Computed values

Compound & Space group & Case & Functional & Ionisation energy of the Sb acceptor (EA − E_VBM) [eV] & Deepest defect energy level (above the VBM or below the CBM, whichever is closer) [eV] \\
\hline
BaSrSn2Se4 & P2 & Sb on Se's site & r²SCAN+rVV10, against HSE06's band edges & 0.46 & 0.46 \\